Calculated properties

The (100) surface of BaMg2AgZn (I4mm) (6.8 Å film) was studied in r²SCAN+SOC, where its work function Φ equals 3.08 eV.

Within HSE06, CaZn2AlSi (I-4m2) (remark: doubtful: it includes the strain energy of another functional's geometry) is found to have a heat of formation of -0.24 eV/atom.

The (111) surface of Nb2Ru6B (Fm-3m) (13.6 Å film) was studied in BEEF-vdW, where its N(E) within ~0.2 eV of E<sub>F</sub> equals 0.972 states/eV per atom.

The point defect S<sub>Te</sub> (4-fold site) in Nb<sub>3</sub>Sb<sub>2</sub>Te<sub>5</sub> (I-43m) (sublattice concentration 1/20) was studied in HSE06, where its substitution energy E<sub>sub</sub> equals 0.08 eV.

Within r2SCAN, ClNaO<sub>2</sub>(0 1 0) (C2/c) (thickness t = 12.9 Å) is found to have a VBM depth below vacuum of 4.53 eV.

CGe<sub>11</sub> (C2) was studied in PBEsol, where its mean atomic volume equals 18.7 Å³ per atom.

Rh<sub>3</sub>Ti<sub>5</sub> (P4/mmm) was studied in r2SCAN, where its N(E) within ~0.4 eV of E<sub>F</sub> equals 0.759 states/eV per atom.

Within PBEsol, Al<sub>2</sub>Pt<sub>3</sub>ZnZr<sub>3</sub> (Amm2) is found to have a min. optical phonon freq. at Γ (imag. as negative) of 97.86 cm⁻¹.